DFT results

Hf6NiSb2 (P-62m) was studied in HSE06, where its V/N equals 20.5 A^3/atom.
ordered Si0.5Ge0.25Sn0.25 (P3m1) ((10-10) in-plane biaxial strain of -1%) was studied in PET-OMat-S (machine-learned potential), where its V/N equals 24.4 A^3/atom.
PbSnSe2 (P4/nmm) was studied in r²SCAN, where its V/N equals 28.5 A^3/atom.
Within r2SCAN-L, IrPd3Cu4 (P4/mmm) is found to have a density of electronic states g(E) within roughly 0.2 eV on either side of the Fermi level of 0.939 states/eV per atom.
Within HSE06, Ta4CoP (I422) is found to have a V/N of 15.3 A^3/atom.
Al3Ga2Sb2As3 (Cm) was studied in PET-OMAD-S (machine-learned potential), where its longitudinal wave speed cL in a polycrystal equals 4.744 km s⁻¹, its isotropic aggregate VS equals 2.697 km s⁻¹ and its Debye temperature derived from elastic moduli equals 305.2 K.
ordered Sc0.5In0.5N (P4/nmm) ((001) in-plane biaxial strain of +1.5%) was studied in r²SCAN, where its (001) out-of-plane strain equals -1.204 %.
Within r²SCAN, wurtzstannite Cu2CdGeS4 is found to have a highest Gamma-point phonon wavenumber of the calculated cell of 387.7 cm^-1.
HfNbTiN3 (P312) was studied in r²SCAN, where its density of electronic states g(E) within roughly 0.4 eV on either side of the Fermi level equals 0.514 states/eV per atom.
Sc2CoIn (P4/mmm) ((100) in-plane biaxial strain of -0.5%) was studied in PET-OMat-S (machine-learned potential) (remark: without LO-TO splitting), where its maximum zone-center phonon frequency (no LO-TO splitting) equals 263 cm^-1.
Within HSE06+D3(BJ), Sn2O3 (C2/m) (+1% biaxial strain in the (001) plane) is found to have a calculated minimum direct band gap of 2.631 eV, a strain energy of 1.332 meV/atom and a mean in-plane stress σ∥ (positive = tensile) of 1.348 GPa.
CsScTe2 (R-3m) was studied in r²SCAN, where its lowest ω_opt(Γ) (< 0 if imaginary) equals 53.68 cm^-1, its Tr(κL)/3 at room temperature equals 2.039 W/mK, its phonon thermal conductivity perpendicular to the c-axis at room temperature equals 2.238 W/mK, its c-axis κ_lat at room temperature equals 1.640 W/mK and its isotopically pure lattice thermal conductivity κ_pure at room temperature, averaged over x, y and z equals 2.054 W/mK.
InGaAl3As5 (Imm2) was studied in PET-OMAD-S (machine-learned potential), where its V/N equals 23.9 A^3/atom.
Within PBEsol, ScZnGaO4 (Imma) is found to have a V/N of 11.1 A^3/atom.
Within PBEsol, Cu2ZrBi2 (P-3m1) is found to have a calculated band-gap energy of 0.00 eV.
IrAu3 (I4/mmm) was studied in r²SCAN, where its room-temperature resistivity equals 18.7 μΩ·cm.